First-principles data

* monoclinic RbPS2 (space group Cc): rev-vdW-DF2 (remark: doubtful: it includes the strain energy of another functional's geometry) energy of formation -0.7 eV/atom
* orthorhombic InGa3PAs3 (space group Pmm2): HSE06 (remark: without LO-TO splitting) top optical phonon 350 cm-1
* trigonal HfZr2Se6 (space group P-31m): PET-OMat-S+D3(BJ) (machine-learned potential) volume 24 Å³/atom
* trigonal CaIrPtO6 (space group P312): HSE06 volume 13 Å³/atom